| compound | system | theory | remark | C_Q (e²qQ/h) of ¹⁷O [MHz] |
|---|---|---|---|---|
| amorphous InGaZnO4 (a-InGaZnO4) | O atom (bonded to 1 In, 1 Ga and 1 Zn; 3.02 Å from the defect) at interstitial H (charge -1; as H on metal; nearest metals Zn at 1.7 Å, In at 2.1 Å, Zn at 2.9 Å, Ga at 3.0 Å and In at 3.2 Å) | HSE06 on r²SCAN geometries | such values missed their lab check; a learned potential made the glass; usually not the lowest form at this charge; includes a lasting rearrangement of the glass | 5.00 |